Calculated properties

Formula, Case, Functional, Remark, Result
a-InZnO (In:Zn = 1:3), "In atom (with a share of the trapped electrons; neighbours O at 2.10, 2.13, 2.26, 2.36 and 2.36 Å; nearest metal Zn at 3.00 Å; 2.18 Å from the defect) at an O vacancy (charge 0; the missing O was bonded to 2 In and 2 Zn; nearest metals Zn at 1.8 Å, In at 2.2 Å, In at 2.2 Å, Zn at 2.4 Å and Zn at 3.1 Å)", HSE06 on r2SCAN geometries, "such values missed their lab check, which had only other elements; a learned potential made the glass; it may ionize in a larger cell", C_Q(¹¹⁵In) -307 MHz; EFG asymmetry parameter η 0.56
non-crystalline In–Ga–Zn oxide with [In]:[Ga]:[Zn] = 4:1:1, "In atom (bonded to 5 O; 3.92 Å from the defect) at an O vacancy holding two H (charge +2; as one H on metal and a hydroxyl; the missing O was bonded to 3 In and 1 Zn; nearest metals In at 2.1 Å, In at 2.3 Å, Zn at 2.3 Å, In at 2.6 Å and Ga at 3.3 Å)", HSE06 on r2SCAN geometries, "such values missed their lab check, which had only other elements; a learned potential made the glass", C_Q(¹¹⁵In) -111 MHz
a-InGaO (In:Ga = 1:2), "In atom (bonded to 5 O at 2.04 to 2.25 Å), undefected host, quenched structure no. 6", LAK on r2SCAN geometries, "such values missed their lab check, which had only other elements; a learned potential made the glass", C_Q(¹¹⁵In) -226 MHz
a-InGaO (In:Ga = 2:1), "In atom (bonded to 6 O; 3.77 Å from the defect) at an O vacancy (charge +2; the missing O was bonded to 1 In and 2 Ga; nearest metals Ga at 2.1 Å, Ga at 2.2 Å, In at 2.3 Å, Ga at 3.2 Å and In at 3.5 Å)", HSE06 on r2SCAN geometries, "such values missed their lab check, which had only other elements; a learned potential made the glass", C_Q(¹¹⁵In) 186 MHz
a-InZnO (In:Zn = 5:1), "In atom (bonded to 5 O at 2.07 to 2.45 Å), undefected host, quenched structure no. 3", LAK on r2SCAN geometries, "such values missed their lab check, which had only other elements; a learned potential made the glass", C_Q(¹¹⁵In) -218 MHz
a-InGaO (In:Ga = 1:1), "In atom (neighbours O at 2.08, 2.15, 2.16, 2.22 and 2.44 Å; H at 1.82 Å; nearest metal Ga at 3.03 Å; 1.82 Å from the defect) at an O vacancy holding one H (charge -1; as H on metal; the missing O was bonded to 3 In and 1 Ga; nearest metals In at 1.6 Å, Ga at 1.7 Å, In at 2.4 Å, In at 2.4 Å and Ga at 3.6 Å)", DFT-r2SCAN, "such values missed their lab check, which had only other elements; a learned potential made the glass; metals trap two of the electrons, and in HSE06 such forms are almost never as stable as charge +1", C_Q(¹¹⁵In) -297 MHz; EFG asymmetry parameter η 0.59
non-crystalline In–Ga–Zn oxide with [In]:[Ga]:[Zn] = 10:1:1, "In atom (bonded to 6 O; 3.25 Å from the defect) at interstitial H (charge -1; as a hydroxyl; nearest metals In at 2.4 Å, In at 2.5 Å, In at 2.7 Å, In at 2.9 Å and Ga at 3.2 Å)", HSE06 on r2SCAN geometries, "such values missed their lab check, which had only other elements; a learned potential made the glass; it may ionize in a larger cell; metals trap two of the electrons, and in HSE06 such forms are almost never as stable as charge +1; includes a lasting rearrangement of the glass", C_Q(¹¹⁵In) 193 MHz
non-crystalline In–Ga–Zn oxide with [In]:[Ga]:[Zn] = 3:2:1, "In atom (with a share of the trapped electrons; neighbours O at 2.14, 2.17, 2.21 and 2.37 Å; nearest metal Ga at 2.63 Å; 2.1 Å from the defect) at an O vacancy holding one H (charge -1; as H on metal; the missing O was bonded to 2 In, 1 Ga and 1 Zn; nearest metals Ga at 1.6 Å, In at 2.1 Å, In at 2.2 Å, Zn at 2.9 Å and Zn at 3.0 Å)", LAK on r2SCAN geometries, "such values missed their lab check, which had only other elements; a learned potential made the glass; it may ionize in a larger cell; metals trap two of the electrons, and in HSE06 such forms are almost never as stable as charge +1", C_Q(¹¹⁵In) -316 MHz; EFG asymmetry parameter η 0.41